Computed values

an isolated pair of neutral Tc and Hg atoms (lowest electronic state found, relative to the separate atoms) was studied in scalar-relativistic LDA (remark: not checked against measurements), where its potential energy of interaction with the atoms 2.6 Å apart equals -0.726 eV.
the dissociation of ZnBrI⁻ into ZnI⁻ and Br in the gas phase was studied in ωB97M-V//ωB97X-D3(BJ) (remark: not checked against measurements), where its ΔE_diss(0 K) equals 2.68 eV.